DFT results

ScAu3 [#59]
functional: WC
energy of formation: -0.68 eV/atom

MoRu4Al3 [#139]
functional: r2SCAN meta-GGA
energy of formation: -0.64 eV/atom

Cu2GeSTe2 [Imm2]
functional: r2SCAN meta-GGA
energy of formation: -0.18 eV/atom

Ba4Sr2Ca3 [#12]
functional: HSE06 hybrid DFT
remark: doubtful: it includes the strain energy of another functional's geometry
energy of formation: 0.03 eV/atom

BaPdTe [#109]
functional: r2SCAN meta-GGA
energy of formation: -1.35 eV/atom

Hf4SiC2 [Cmcm]
functional: r²SCAN+SOC
remark: doubtful: it includes the strain energy of another functional's geometry
energy of formation: -0.93 eV/atom

Ba2SrIn2As2P2 [#8]
functional: r2SCAN meta-GGA
energy of formation: -1.02 eV/atom

ZrNi2Si2 [#139]
functional: DFT (PBEsol)
energy of formation: -0.90 eV/atom